Relaxed structures from a DFT study of interstitial W inside the layer in free-standing monolayer 2H-MoS2

They can include metastable forms and reference structures, such as a clean host or a free molecule. Learned potentials proposed many of the starting structures, and made any amorphous part.

A slab (Mo36S72W, charge -2), relaxed in r2SCAN+rVV10:
109
Lattice="19.0338 0 0 -9.5169 16.4837 0 0 0 19" pbc="T T F"
S 7.601 15.376 7.596
S -0.002 2.201 7.719
S -7.611 15.38 7.719
S 3.191 1.841 7.964
S 6.364 1.834 7.968
S 9.523 1.832 7.985
S 12.681 1.837 7.983
S 15.856 1.789 8.015
S -1.617 4.629 7.99
S 4.772 4.593 7.968
S 7.941 4.584 7.981
S 11.111 4.587 7.988
S 14.277 4.588 7.987
S 1.613 4.653 7.966
S -3.175 7.341 7.994
S 6.35 7.33 7.985
S 9.528 7.327 7.988
S 12.696 7.329 7.992
S -0.007 7.35 7.982
S 3.173 7.351 7.978
S -4.747 10.063 7.995
S -1.586 10.073 7.991
S 1.575 10.075 7.988
S 4.74 10.066 7.978
S 7.932 10.062 7.984
S 11.112 10.069 7.987
S -6.316 12.767 7.991
S -3.154 12.801 7.983
S -0.003 12.809 7.989
S 3.149 12.807 7.98
S 6.3 12.766 7.992
S 9.479 12.836 8.016
S -4.68 15.552 7.966
S -1.564 15.555 7.979
S 1.571 15.555 7.978
S 4.689 15.556 7.992
Mo 9.486 16.464 8.192
Mo 6.378 -0.001 9.527
Mo 12.638 0.011 9.539
Mo -1.575 2.798 9.528
Mo 1.6 2.809 9.489
Mo 4.772 2.754 9.514
Mo 7.935 2.752 9.533
Mo 11.104 2.754 9.541
Mo 14.25 2.76 9.539
Mo 0 5.526 9.533
Mo 3.189 5.523 9.527
Mo 6.352 5.495 9.532
Mo 9.521 5.496 9.54
Mo 12.698 5.502 9.547
Mo 1.581 8.248 9.542
Mo 4.754 8.249 9.54
Mo 7.938 8.238 9.541
Mo 11.114 8.244 9.547
Mo 6.329 10.939 9.539
Mo -0.007 10.984 9.549
Mo 3.159 10.981 9.544
Mo 9.517 10.96 9.54
Mo -7.881 13.72 9.528
Mo -4.73 13.719 9.534
Mo -1.582 13.728 9.543
Mo 1.573 13.728 9.544
Mo 4.716 13.711 9.541
Mo 7.842 13.819 9.529
Mo 6.373 16.364 9.529
Mo -6.283 16.464 9.49
Mo 0.004 16.475 9.54
Mo -3.181 5.519 9.551
Mo -4.756 8.242 9.553
Mo -1.588 8.254 9.551
Mo -6.327 10.968 9.552
Mo -3.162 10.98 9.552
W 9.424 16.429 10.464
S 3.176 1.833 11.028
S 15.859 1.795 11.043
S 9.485 12.836 11.043
S 6.347 1.836 11.081
S 9.516 1.834 11.091
S 12.682 1.837 11.097
S -1.598 4.61 11.091
S 1.61 4.611 11.068
S 4.764 4.578 11.081
S 7.933 4.579 11.09
S 11.105 4.584 11.096
S 14.275 4.58 11.104
S -3.172 7.336 11.111
S 0.001 7.336 11.103
S 3.175 7.335 11.095
S 6.347 7.323 11.091
S 9.523 7.324 11.097
S 12.691 7.326 11.109
S -4.748 10.067 11.112
S -1.584 10.074 11.112
S 1.579 10.07 11.103
S 4.743 10.064 11.105
S 7.932 10.063 11.097
S 11.105 10.071 11.104
S -6.323 12.793 11.092
S -3.163 12.815 11.103
S -0.005 12.815 11.103
S 3.152 12.808 11.106
S 6.314 12.776 11.077
S -4.718 15.572 11.068
S -1.577 15.565 11.096
S 1.572 15.558 11.105
S 4.705 15.563 11.077
S 0.028 2.094 11.24
S -7.689 15.46 11.24
S 7.623 15.39 11.404

A slab (Mo36S72W, charge -2, net moment 2 μB), relaxed in r2SCAN+rVV10:
109
Lattice="19.0338 0 0 -9.5169 16.4837 0 0 0 19" pbc="T T F"
S 7.757 15.466 7.6
S 12.661 7.309 7.74
S -3.164 7.351 7.717
S -4.732 10.067 7.717
S -1.547 10.095 7.738
S 9.465 1.83 7.841
S 12.666 1.831 7.8
S 15.879 1.872 7.813
S -1.583 4.623 7.807
S 11.054 4.558 7.793
S 14.248 4.574 7.754
S 3.187 7.322 7.835
S 6.318 7.281 7.841
S 9.476 7.293 7.793
S 0.028 7.357 7.775
S 1.619 10.09 7.78
S 4.771 10.067 7.808
S 7.919 10.052 7.8
S 11.086 10.051 7.754
S -6.304 12.8 7.807
S -3.131 12.829 7.776
S 0.031 12.84 7.78
S 3.191 12.83 7.79
S 6.345 12.793 7.785
S 9.561 12.814 7.813
S -1.581 15.581 7.836
S 1.587 15.58 7.808
S 4.735 15.581 7.785
S 6.258 1.825 7.922
S 0.002 2.004 7.851
S 4.711 4.505 7.922
S 7.87 4.543 7.861
S 1.595 4.613 7.871
S -7.78 15.483 7.853
S -4.724 15.557 7.871
S 3.052 1.761 8.086
W 9.451 16.447 8.95
Mo 14.257 2.763 9.335
Mo 12.668 5.492 9.312
Mo 15.825 5.553 9.292
Mo -4.759 8.241 9.271
Mo 11.091 8.223 9.312
Mo -1.583 8.277 9.295
Mo 12.722 10.927 9.292
Mo -3.14 10.973 9.295
Mo 0.024 11.002 9.323
Mo 9.522 10.964 9.335
Mo 4.773 13.744 9.34
Mo 7.932 13.745 9.309
Mo 6.353 16.478 9.309
Mo 12.69 0.004 9.358
Mo 7.896 2.729 9.431
Mo 11.083 2.744 9.365
Mo -1.622 2.856 9.43
Mo 3.152 5.537 9.438
Mo 6.312 5.473 9.431
Mo 9.491 5.478 9.37
Mo -0.002 5.582 9.381
Mo 7.919 8.224 9.365
Mo 1.592 8.282 9.353
Mo 4.76 8.257 9.385
Mo 3.189 11.004 9.351
Mo 6.349 10.987 9.359
Mo -7.854 13.65 9.43
Mo -4.682 13.69 9.381
Mo -1.548 13.72 9.353
Mo 1.608 13.742 9.351
Mo -3.145 16.443 9.439
Mo 0.014 16.476 9.385
Mo 4.693 2.709 9.517
Mo 1.476 2.948 9.584
Mo -6.224 16.286 9.585
S 12.695 7.328 10.848
S -3.19 7.37 10.841
S -4.728 10.035 10.841
S 8.133 15.684 10.796
S 9.525 1.821 10.948
S 12.69 1.842 10.906
S 15.831 1.83 10.896
S 11.104 4.585 10.902
S 14.259 4.607 10.866
S -1.682 4.746 10.897
S 6.341 7.337 10.948
S 9.524 7.323 10.902
S -0.026 7.418 10.903
S 3.164 7.397 10.949
S 11.121 10.044 10.867
S -1.572 10.08 10.862
S 1.593 10.108 10.901
S 4.766 10.101 10.924
S 7.941 10.067 10.906
S -6.247 12.653 10.897
S -3.105 12.751 10.903
S 0.034 12.808 10.901
S 3.198 12.835 10.905
S 6.37 12.845 10.897
S 9.502 12.794 10.897
S -1.527 15.524 10.949
S 1.615 15.56 10.924
S 4.793 15.576 10.897
Mo 0.823 0.474 11.047
S 6.333 1.797 11.018
S 4.724 4.584 11.018
S 7.926 4.575 10.964
S 1.558 4.789 11.045
S -4.589 15.437 11.046
S 2.984 1.722 11.103
S -0.186 2.497 11.4
S -7.447 15.073 11.399

A slab (Mo36S72W), relaxed in r2SCAN+rVV10:
109
Lattice="19.0338 0 0 -9.5169 16.4837 0 0 0 19" pbc="T T F"
S -0.05 1.811 6.897
S 3.15 1.818 6.88
S -1.605 4.571 6.933
S 1.604 4.658 6.853
S -3.183 7.324 6.947
S 3.191 7.344 6.942
S -0.001 7.352 6.924
S -4.765 10.065 6.947
S -1.579 10.077 6.938
S 1.602 10.087 6.946
S -6.36 12.807 6.934
S -3.15 12.806 6.924
S 0.021 12.826 6.946
S -7.973 15.533 6.897
S -4.681 15.543 6.853
S -1.561 15.574 6.942
S 6.299 1.849 6.966
S 9.498 1.839 6.977
S 12.68 1.837 6.981
S 15.854 1.848 6.972
S 4.752 4.53 6.966
S 7.913 4.568 6.982
S 11.084 4.573 6.982
S 14.257 4.575 6.968
S 6.342 7.305 6.977
S 9.504 7.312 6.982
S 12.673 7.316 6.968
S 4.774 10.079 6.968
S 7.931 10.061 6.981
S 11.091 10.058 6.968
S 3.192 12.831 6.966
S 6.359 12.822 6.977
S 9.528 12.805 6.973
S 1.599 15.578 6.968
S 4.768 15.579 6.977
S 7.928 15.565 6.965
Mo 1.544 2.795 8.363
Mo -6.324 16.422 8.364
W 0.013 0.006 8.488
Mo 6.348 -0.001 8.48
Mo 9.519 0 8.519
Mo 12.695 0.005 8.533
Mo 15.872 0.015 8.529
Mo 4.654 2.686 8.52
Mo 7.895 2.74 8.531
Mo 11.088 2.745 8.537
Mo -1.572 2.761 8.506
Mo 14.27 2.753 8.533
Mo -0.002 5.507 8.456
Mo 3.174 5.497 8.48
Mo 6.321 5.466 8.531
Mo 9.499 5.484 8.541
Mo 12.679 5.491 8.53
Mo 15.857 5.496 8.506
Mo -1.586 8.246 8.492
Mo 1.59 8.249 8.491
Mo 4.76 8.242 8.52
Mo 7.922 8.228 8.538
Mo 11.096 8.233 8.531
Mo 14.27 8.238 8.508
Mo -3.168 10.987 8.492
Mo 0.007 10.993 8.499
Mo 3.182 10.995 8.516
Mo 6.352 10.99 8.533
Mo 9.52 10.98 8.533
Mo 12.689 10.984 8.506
Mo -7.911 13.741 8.507
Mo -4.748 13.728 8.456
Mo -1.577 13.735 8.491
Mo 1.597 13.741 8.516
Mo 4.773 13.744 8.53
Mo 7.95 13.737 8.529
S -1.568 4.6 10.044
S 1.591 4.568 9.991
S 0.004 7.32 10.036
S -1.583 10.075 10.05
S -6.316 12.825 10.044
S -3.175 12.827 10.036
S -4.764 15.575 9.992
S 0.089 1.816 10.096
S 6.263 1.806 10.065
S 9.489 1.823 10.085
S 12.683 1.834 10.09
S 15.879 1.852 10.076
S 4.696 4.52 10.065
S 7.901 4.561 10.095
S 11.092 4.575 10.093
S 14.278 4.588 10.08
S -3.166 7.331 10.056
S 3.165 7.319 10.052
S 6.324 7.305 10.085
S 9.509 7.318 10.093
S 12.691 7.327 10.079
S -4.751 10.075 10.056
S 1.586 10.072 10.058
S 4.758 10.073 10.079
S 7.931 10.065 10.091
S 11.113 10.07 10.08
S 0 12.82 10.058
S 3.179 12.824 10.076
S 6.36 12.826 10.087
S 9.544 12.825 10.077
S -1.595 15.564 10.051
S 1.586 15.566 10.079
S 4.772 15.577 10.086
S 7.958 15.583 10.069
S -7.9 15.652 10.098
Mo 2.528 1.459 10.371
S 3.537 2.036 12.147

A slab (Mo36S72W), relaxed in HSE06:
109
Lattice="18.902 0 0 -9.451 16.3696 0 0 0 19" pbc="T T F"
S -0.05 1.806 6.896
S 3.128 1.805 6.89
S -1.595 4.541 6.932
S 1.594 4.626 6.854
S -3.161 7.274 6.942
S 0 7.302 6.919
S 3.171 7.293 6.94
S -4.732 9.994 6.942
S -1.567 10.007 6.932
S 1.593 10.019 6.941
S -6.316 12.717 6.933
S -3.126 12.717 6.919
S 0.023 12.739 6.941
S -7.911 15.422 6.896
S -4.648 15.437 6.854
S -1.549 15.468 6.939
S 6.252 1.839 6.971
S 9.431 1.828 6.978
S 12.592 1.826 6.98
S 15.745 1.836 6.972
S 4.719 4.493 6.972
S 7.858 4.537 6.984
S 11.007 4.542 6.982
S 14.157 4.544 6.965
S 6.3 7.253 6.978
S 9.438 7.261 6.983
S 12.584 7.265 6.966
S 4.743 10.009 6.966
S 7.877 9.991 6.981
S 11.014 9.988 6.967
S 3.171 12.743 6.963
S 6.316 12.733 6.976
S 9.464 12.717 6.974
S 1.59 15.471 6.966
S 4.735 15.472 6.976
S 7.871 15.456 6.962
Mo 1.532 2.78 8.361
Mo -0.003 5.472 8.445
Mo -4.712 13.629 8.445
Mo -6.277 16.306 8.363
W 0.015 0.008 8.48
Mo 9.454 0 8.51
Mo 12.607 0.006 8.523
Mo 15.762 0.016 8.52
Mo -1.562 2.747 8.498
Mo 4.621 2.667 8.522
Mo 7.841 2.722 8.525
Mo 11.011 2.727 8.529
Mo 14.172 2.736 8.523
Mo 6.278 5.428 8.526
Mo 9.434 5.446 8.534
Mo 3.151 5.461 8.472
Mo 12.591 5.454 8.521
Mo 15.747 5.459 8.494
Mo -1.574 8.19 8.478
Mo 1.58 8.193 8.478
Mo 4.728 8.186 8.51
Mo 7.868 8.171 8.53
Mo 11.02 8.177 8.522
Mo 14.172 8.182 8.496
Mo -3.144 10.91 8.478
Mo 0.009 10.917 8.485
Mo 3.161 10.919 8.505
Mo 6.309 10.915 8.524
Mo 9.456 10.904 8.525
Mo 12.602 10.907 8.495
Mo -7.853 13.643 8.5
Mo -1.564 13.64 8.478
Mo 1.587 13.646 8.504
Mo 4.741 13.65 8.52
Mo 7.895 13.641 8.521
Mo -3.145 16.367 8.472
S 1.577 4.544 9.976
S -1.557 4.574 10.026
S -3.143 7.282 10.036
S 0.004 7.273 10.016
S 3.142 7.271 10.033
S -4.715 10.005 10.036
S -1.57 10.006 10.028
S 1.575 10.003 10.037
S -6.267 12.733 10.027
S -3.15 12.735 10.015
S 0.001 12.731 10.037
S -4.725 15.46 9.976
S -1.582 15.454 10.033
S 0.088 1.811 10.079
S 6.223 1.789 10.052
S 9.424 1.81 10.069
S 12.596 1.822 10.073
S 15.768 1.84 10.059
S 4.662 4.493 10.052
S 7.848 4.53 10.081
S 11.017 4.544 10.077
S 14.181 4.558 10.062
S 6.28 7.255 10.07
S 9.444 7.268 10.078
S 12.606 7.277 10.062
S 4.724 10.004 10.061
S 7.876 9.996 10.074
S 11.039 10 10.064
S 3.156 12.735 10.057
S 6.315 12.738 10.07
S 9.478 12.735 10.061
S -7.839 15.542 10.083
S 1.576 15.458 10.061
S 4.739 15.47 10.069
S 7.9 15.474 10.055
Mo 2.519 1.455 10.368
S 3.504 2.01 12.146

A slab (Mo36S72W, charge -1, net moment 1 μB), relaxed in HSE06:
109
Lattice="18.902 0 0 -9.451 16.3696 0 0 0 19" pbc="T T F"
S -7.516 15.271 7.728
S 7.514 15.269 7.725
S 0.001 2.126 7.784
S 3.166 1.819 7.98
S 6.317 1.819 7.957
S 9.451 1.817 7.96
S 12.586 1.819 7.957
S 15.738 1.818 7.98
S 7.88 4.549 7.958
S 11.023 4.549 7.958
S -1.598 4.6 7.957
S 1.598 4.6 7.957
S 4.734 4.551 7.959
S 14.169 4.551 7.959
S -3.151 7.287 7.956
S 0 7.291 7.956
S 3.151 7.287 7.956
S 6.302 7.275 7.959
S 9.451 7.275 7.958
S 12.601 7.275 7.959
S -4.705 9.986 7.957
S -1.568 9.998 7.958
S 1.568 9.998 7.958
S 4.706 9.986 7.957
S 7.873 10 7.958
S 11.03 10 7.958
S -6.242 12.671 7.96
S -3.12 12.711 7.955
S 0 12.718 7.959
S 3.12 12.711 7.954
S 6.242 12.671 7.96
S 9.451 12.747 7.984
S -4.641 15.446 7.964
S -1.552 15.447 7.956
S 1.553 15.446 7.956
S 4.642 15.445 7.964
Mo 9.449 16.288 8.334
Mo 4.744 2.73 9.504
Mo 7.883 2.731 9.506
Mo 11.02 2.731 9.506
Mo 14.16 2.729 9.504
Mo -1.595 2.798 9.499
Mo 1.597 2.797 9.498
Mo -3.161 5.482 9.507
Mo 0 5.487 9.506
Mo 3.162 5.482 9.507
Mo 6.307 5.459 9.506
Mo 9.451 5.458 9.505
Mo 12.596 5.459 9.506
Mo -4.721 8.181 9.508
Mo -1.573 8.189 9.51
Mo 1.574 8.189 9.51
Mo 4.721 8.18 9.508
Mo 7.877 8.183 9.505
Mo 11.026 8.183 9.505
Mo -6.273 10.882 9.508
Mo -3.133 10.9 9.51
Mo 0 10.904 9.511
Mo 3.134 10.9 9.51
Mo 6.273 10.881 9.508
Mo 9.451 10.911 9.501
Mo -7.788 13.602 9.501
Mo -4.675 13.611 9.507
Mo -1.56 13.628 9.511
Mo 1.561 13.628 9.511
Mo 4.675 13.611 9.507
Mo 7.788 13.602 9.501
Mo -6.222 16.34 9.499
Mo 6.222 16.338 9.499
Mo -3.103 16.364 9.508
Mo 0 16.363 9.509
Mo 3.104 16.363 9.508
W 9.449 16.296 10.595
S 3.165 1.821 11.024
S 15.738 1.82 11.024
S 9.451 12.741 11.014
S -4.649 15.448 11.047
S 4.649 15.448 11.047
S 6.315 1.821 11.055
S 9.451 1.82 11.055
S 12.587 1.821 11.055
S 4.735 4.55 11.052
S 7.88 4.55 11.053
S 11.023 4.55 11.054
S 14.168 4.549 11.052
S -1.595 4.594 11.053
S 1.597 4.594 11.052
S -3.151 7.284 11.061
S 0 7.287 11.061
S 3.152 7.284 11.061
S 6.304 7.275 11.054
S 9.451 7.276 11.052
S 12.599 7.274 11.054
S -4.708 9.986 11.061
S -1.568 9.997 11.063
S 1.569 9.997 11.063
S 4.708 9.986 11.061
S 7.877 10 11.051
S 11.025 10 11.051
S -6.246 12.676 11.054
S -3.122 12.712 11.065
S 0 12.718 11.063
S 3.123 12.712 11.065
S 6.247 12.675 11.054
S -1.554 15.448 11.063
S 1.554 15.448 11.063
S 0.001 2.103 11.215
S -7.542 15.283 11.272
S 7.54 15.281 11.275

A slab (Mo36S72W, charge -2), relaxed in HSE06:
109
Lattice="18.902 0 0 -9.451 16.3696 0 0 0 19" pbc="T T F"
S -7.466 15.254 7.722
S 7.464 15.254 7.722
S -0.001 2.109 7.811
S 3.189 1.85 7.975
S 6.333 1.848 7.97
S 9.45 1.847 7.979
S 12.567 1.848 7.97
S 15.711 1.85 7.975
S -1.599 4.593 8.003
S 1.596 4.593 8.003
S 4.739 4.591 8.008
S 7.883 4.597 8.008
S 11.017 4.597 8.008
S 14.161 4.591 8.007
S -3.149 7.283 8.028
S -0.001 7.27 8.027
S 3.147 7.283 8.029
S 6.309 7.317 8.039
S 9.45 7.331 8.043
S 12.591 7.317 8.039
S -4.702 9.983 8.033
S -1.565 9.975 8.018
S 1.563 9.975 8.018
S 4.7 9.983 8.033
S -6.206 12.66 8.006
S -3.1 12.689 7.988
S -0.001 12.695 7.987
S 3.097 12.689 7.988
S 6.204 12.66 8.006
S -4.593 15.434 7.961
S -1.537 15.444 7.962
S 1.534 15.444 7.962
S 4.591 15.434 7.961
S 7.884 10.057 8.061
S 11.015 10.057 8.06
S 9.45 12.843 8.099
Mo 9.45 16.271 8.173
Mo 6.374 0.006 9.507
Mo 9.45 0.007 9.517
Mo 12.526 0.006 9.507
Mo 4.755 2.748 9.52
Mo 14.144 2.748 9.52
Mo 1.608 2.757 9.514
Mo 7.887 2.757 9.531
Mo 11.012 2.757 9.531
Mo 17.292 2.757 9.514
Mo -4.637 13.61 9.538
Mo -1.547 13.629 9.532
Mo 1.545 13.629 9.532
Mo 4.635 13.61 9.538
Mo -6.163 16.363 9.477
Mo 6.16 16.363 9.477
Mo -3.154 5.47 9.567
Mo -0.001 5.453 9.563
Mo 3.152 5.47 9.567
Mo 6.31 5.485 9.566
Mo 9.45 5.492 9.567
Mo 12.59 5.485 9.566
Mo -4.711 8.184 9.586
Mo -1.571 8.174 9.58
Mo 1.568 8.174 9.58
Mo 4.709 8.184 9.587
Mo 7.876 8.227 9.595
Mo 11.024 8.227 9.595
Mo -6.25 10.9 9.59
Mo -3.117 10.896 9.568
Mo -0.001 10.895 9.562
Mo 3.115 10.896 9.568
Mo 6.248 10.9 9.59
Mo 9.45 10.989 9.604
Mo -7.668 13.649 9.59
Mo 7.666 13.648 9.59
W 9.45 15.872 10.384
S 3.182 1.81 11.029
S 15.718 1.81 11.029
S -4.61 15.474 11.047
S 4.608 15.474 11.047
S -0.001 1.787 11.104
S 6.324 1.829 11.067
S 9.45 1.831 11.071
S 12.576 1.829 11.067
S -1.584 4.521 11.097
S 1.581 4.521 11.097
S 4.739 4.544 11.098
S 14.161 4.544 11.097
S 7.881 4.56 11.102
S 11.019 4.56 11.101
S -3.143 7.264 11.132
S -0.001 7.254 11.126
S 3.14 7.264 11.132
S 6.301 7.291 11.13
S 9.45 7.303 11.132
S 12.599 7.291 11.129
S -4.684 9.992 11.135
S -1.559 9.991 11.125
S 1.557 9.992 11.125
S 4.682 9.992 11.135
S 7.873 10.056 11.141
S 11.027 10.056 11.141
S -6.171 12.698 11.138
S -3.092 12.725 11.103
S -0.001 12.726 11.096
S 3.09 12.725 11.103
S 6.169 12.698 11.138
S 9.45 12.9 11.077
S -1.544 15.463 11.071
S 1.542 15.463 11.071
S -7.424 15.363 11.278
S 7.421 15.363 11.278

A slab (Mo36S72W, charge -2, net moment 2 μB), relaxed in HSE06:
109
Lattice="18.902 0 0 -9.451 16.3696 0 0 0 19" pbc="T T F"
S -0.001 2.203 7.744
S -7.543 15.267 7.744
S 7.543 15.268 7.745
S 3.146 1.816 7.986
S 6.308 1.816 7.969
S 9.45 1.815 7.972
S 12.593 1.816 7.969
S 15.755 1.816 7.986
S 7.876 4.547 7.97
S 11.025 4.547 7.97
S -1.599 4.624 7.97
S 1.598 4.624 7.969
S 4.727 4.554 7.969
S 14.174 4.555 7.969
S -3.15 7.299 7.972
S 0 7.307 7.971
S 3.149 7.299 7.972
S 6.297 7.276 7.972
S 9.45 7.274 7.97
S 12.604 7.277 7.972
S -4.705 9.992 7.972
S -1.568 10.008 7.975
S 1.567 10.008 7.976
S 4.704 9.992 7.972
S 7.869 9.998 7.969
S 11.032 9.998 7.969
S -6.246 12.672 7.97
S -3.122 12.715 7.971
S 0 12.723 7.976
S 3.122 12.715 7.972
S 6.245 12.673 7.97
S 9.45 12.735 7.986
S -4.647 15.441 7.969
S -1.555 15.447 7.972
S 1.555 15.447 7.972
S 4.647 15.441 7.97
Mo 0.001 0 8.274
Mo 4.731 2.731 9.51
Mo 7.879 2.729 9.516
Mo 11.022 2.729 9.516
Mo 14.169 2.732 9.51
Mo -1.583 2.822 9.506
Mo 1.581 2.823 9.506
Mo -3.162 5.496 9.521
Mo 0 5.508 9.521
Mo 3.161 5.495 9.521
Mo 6.303 5.458 9.516
Mo 9.45 5.456 9.515
Mo 12.598 5.458 9.516
Mo -4.721 8.187 9.523
Mo -1.574 8.202 9.527
Mo 1.573 8.202 9.527
Mo 4.72 8.187 9.523
Mo 7.874 8.181 9.516
Mo 11.027 8.181 9.516
Mo -6.272 10.883 9.521
Mo -3.135 10.905 9.527
Mo 0 10.913 9.529
Mo 3.134 10.906 9.527
Mo 6.272 10.884 9.521
Mo 9.451 10.905 9.51
Mo -7.798 13.587 9.506
Mo -4.681 13.615 9.521
Mo -1.561 13.631 9.527
Mo 1.561 13.631 9.527
Mo 4.681 13.615 9.521
Mo 7.798 13.588 9.506
Mo -6.216 16.327 9.506
Mo 6.215 16.329 9.506
Mo -3.111 16.359 9.521
Mo 0 16.363 9.523
Mo 3.111 16.359 9.521
W 0.001 0 10.588
S 3.149 1.818 11.025
S 15.751 1.819 11.026
S 9.451 12.731 11.026
S 6.303 1.821 11.062
S 9.45 1.821 11.065
S 12.597 1.822 11.062
S 4.729 4.548 11.062
S 7.877 4.547 11.062
S 11.024 4.547 11.062
S 14.171 4.548 11.062
S -1.597 4.61 11.067
S 1.595 4.61 11.067
S -3.153 7.294 11.077
S 0 7.301 11.08
S 3.152 7.294 11.077
S 6.302 7.273 11.065
S 9.451 7.273 11.062
S 12.599 7.274 11.065
S -4.71 9.992 11.077
S -1.57 10.006 11.081
S 1.569 10.006 11.081
S 4.71 9.992 11.077
S 7.876 9.998 11.062
S 11.025 9.998 11.062
S -6.257 12.682 11.067
S -3.128 12.718 11.08
S 0 12.725 11.081
S 3.128 12.718 11.08
S 6.256 12.682 11.067
S -4.661 15.446 11.067
S 4.66 15.446 11.067
S -1.558 15.452 11.077
S 1.558 15.452 11.077
S -0.001 2.155 11.256
S -7.585 15.291 11.256
S 7.585 15.292 11.255

A slab (Mo36S72W, charge +2), relaxed in rev-vdW-DF2:
109
Lattice="19.0201 0 0 -9.5101 16.4719 0 0 0 19" pbc="T T F"
S -0.001 2.204 7.781
S -7.599 15.366 7.78
S 7.597 15.367 7.777
S 3.189 1.84 7.94
S 6.358 1.841 7.912
S 9.509 1.837 7.911
S 12.66 1.841 7.911
S 15.83 1.84 7.94
S 4.774 4.585 7.912
S 7.932 4.579 7.911
S 11.087 4.579 7.911
S 14.245 4.585 7.911
S -1.626 4.661 7.921
S 1.625 4.66 7.921
S -3.181 7.342 7.909
S -0.001 7.35 7.907
S 3.179 7.342 7.909
S 6.346 7.316 7.911
S 9.509 7.312 7.911
S 12.672 7.316 7.911
S -4.741 10.046 7.909
S 4.74 10.046 7.909
S 7.925 10.043 7.912
S 11.093 10.043 7.912
S -1.582 10.067 7.91
S 1.58 10.067 7.91
S -6.285 12.732 7.922
S 6.284 12.732 7.922
S -3.144 12.795 7.908
S -0.001 12.806 7.91
S 3.143 12.795 7.908
S 9.51 12.789 7.941
S -4.661 15.547 7.922
S 4.66 15.547 7.922
S -1.562 15.553 7.909
S 1.561 15.553 7.909
Mo 9.509 16.468 8.385
Mo 6.389 0.008 9.485
Mo 9.51 0.006 9.484
Mo 12.63 0.008 9.485
Mo -1.595 2.834 9.486
Mo 1.594 2.833 9.486
Mo 4.776 2.756 9.484
Mo 7.933 2.753 9.484
Mo 11.086 2.753 9.484
Mo 14.243 2.757 9.484
Mo -0.001 5.542 9.485
Mo 3.201 5.528 9.485
Mo 6.351 5.493 9.484
Mo 9.509 5.49 9.484
Mo 12.667 5.493 9.484
Mo 15.817 5.528 9.485
Mo -1.588 8.247 9.484
Mo 1.587 8.247 9.484
Mo 4.761 8.231 9.484
Mo 7.927 8.223 9.484
Mo 11.091 8.223 9.484
Mo 14.258 8.231 9.484
Mo 6.322 10.933 9.485
Mo 12.697 10.933 9.486
Mo -3.161 10.972 9.484
Mo -0.001 10.98 9.484
Mo 3.16 10.972 9.484
Mo 9.509 10.955 9.485
Mo -7.852 13.674 9.486
Mo -4.71 13.699 9.485
Mo -1.574 13.722 9.484
Mo 1.573 13.722 9.484
Mo 4.708 13.699 9.485
Mo 7.851 13.675 9.486
Mo -6.26 16.434 9.486
Mo 6.259 16.434 9.486
W 9.509 16.469 10.627
S 3.191 1.842 11.029
S 15.827 1.842 11.029
S -1.625 4.663 11.049
S 1.623 4.662 11.049
S -6.284 12.732 11.05
S 6.283 12.733 11.049
S 9.509 12.786 11.029
S -4.66 15.546 11.05
S 4.659 15.546 11.049
S 6.359 1.842 11.058
S 9.51 1.837 11.057
S 12.66 1.842 11.058
S 4.775 4.585 11.058
S 7.932 4.579 11.057
S 11.087 4.579 11.057
S 14.244 4.585 11.057
S -3.181 7.343 11.06
S 3.179 7.343 11.06
S 6.346 7.316 11.057
S 9.509 7.311 11.057
S 12.672 7.316 11.057
S -0.001 7.351 11.061
S -4.74 10.045 11.06
S 4.739 10.045 11.06
S 7.925 10.042 11.058
S 11.093 10.042 11.058
S -1.581 10.067 11.058
S 1.58 10.067 11.058
S -3.143 12.795 11.061
S -0.001 12.805 11.058
S 3.142 12.795 11.061
S -1.56 15.553 11.06
S 1.56 15.553 11.06
S -0.001 2.204 11.219
S -7.599 15.367 11.221
S 7.597 15.367 11.223
